Calculated properties

ωB97X-D3(BJ) gives the transition state for gas-phase ligand exchange between SiH(CH3)3 and AlH3 to give SiH2(CH3)2 and AlH2(CH3) (singlet PES) a magnitude of the imaginary vibrational frequency of 294 cm^-1, a length of the extra silicon-aluminum bond connecting the two reaction partners of 2.65 Å, a Si–Al Mayer BO (additional inter-reactant bond) of 0.30 and a Hirshfeld group charge Q of the atoms originating from the first reactant of 0.09 e.
PBE0-D3(BJ)//ωB97X-D3(BJ) gives the gas-phase abstraction Ru(chd)(CO)3 + H → Ru(cyclo[CH2CHCHCHCHCH])(CO)3 + H2 (chd: 1,3-cyclohexadiene) (remark: the same calculation in ωB97M-V missed its lab check on transition metals' reaction enthalpies) a molar reaction enthalpy Δ_rH at T = 298 K of -62.4 kJ/mol.